Simulation summary

We ran HSE06 on the B_Ga-Al_Ga complex in GaN (charge +1, spin 1/2, about Cs symmetry, nucleus: N with 1 Al at 1.89 Å and 2 Ga at 1.94 Å, with the most spin) and found that its isotropic part of the nitrogen-14 hyperfine tensor is 28.8 MHz, its ¹⁴N anisotropic hyperfine constant b (A∥ = a + 2b) is 37.3 MHz, its quadrupolar coupling constant CQ for nitrogen-14 is 4.89 MHz, its quadrupole asymmetry parameter is 0.24, its integrated spin magnetization in the atom's Voronoi volume is 0.815 electrons and its s-orbital spin population in the atom's PAW sphere is 0.021 electrons.